Calculated properties

* gaseous ZrH2Cl2⁻, doublet, anion of: dichlorodihydridozirconium: ωB97X-D3(BJ) zirconium–hydrogen distance (centre to ligand) 1.898 angstrom, zirconium–chlorine distance (centre to ligand) 2.436 angstrom, Cl–Zr–Cl valence angle 131 deg, angle Cl-Zr-H 103 deg, H–Zr–H valence angle 115 deg
* gaseous ZrH2Cl⁻, triplet, anion of: chlorodihydridozirconium: ωB97X-D3(BJ) (remark: a ground state's spin is unsure) zirconium–hydrogen distance (centre to ligand) 1.959 angstrom, Zr–Cl distance 2.456 angstrom, angle Cl-Zr-H 126 deg, H–Zr–H valence angle 107 deg
* gaseous ZrH(NHMe)3⁻, doublet, anion of: hydridotris(methylamido)zirconium: ωB97X-D3(BJ) (remark: the ion is at best metastable) zirconium–hydrogen distance (centre to ligand) 1.970 angstrom, minimum center–ligand bond length r(Zr–N) 2.101 angstrom, maximum centre-to-ligand Zr–N distance 2.110 angstrom, smallest hydrogen–zirconium–nitrogen angle 94 deg, widest H–Zr–N angle 127 deg, smallest angle subtended at zirconium by two bonded nitrogen atoms 99 deg
* gaseous ZrH⁻, triplet, anion of: zirconium monohydride: ωB97X-D3(BJ) Zr–H distance 1.957 angstrom
* the gas-phase ligand exchange ZrCl4 + AlH(CH3)2 → ZrHCl3 + Al(CH3)2Cl: ωB97X-D3(BJ) d(Zr–H) of the new bond in the first product 1.82 angstrom, Zr–H Mayer bond order in the first product (new bond) 0.98, charge on Zr in the first product from Hirshfeld population analysis 0.64 e, newly formed Al–Cl bond distance in product 2 2.11 angstrom, Mayer bond order of the second product's new aluminum–chlorine bond 1.14, Hirshfeld atomic charge of Al in the second reaction product 0.58 e
* gaseous ZrHCl3: PBE0-D3(BJ) d_Zr-H (central atom-ligand bond) 1.824 angstrom, d_Zr-Cl (central atom-ligand bond) 2.316 angstrom, intrinsic atomic orbital charge on the central Zr 1.24 e, QTAIM charge on the central Zr 2.30 e
* gaseous ZrH3, name: zirconium trihydride: ωB97X-D3(BJ) zirconium–hydrogen distance (centre to ligand) 1.867 angstrom, H–Zr–H valence angle 118 deg
* gaseous ZrHF3⁺, doublet, cation of: trifluorohydridozirconium: ωB97X-D3(BJ) Zr–H distance 2.520 angstrom, zirconium–fluorine distance (centre to ligand) 1.846 angstrom, F–Zr–F valence angle 112 deg, smallest fluorine–zirconium–hydrogen angle 105 deg, widest F–Zr–H angle 108 deg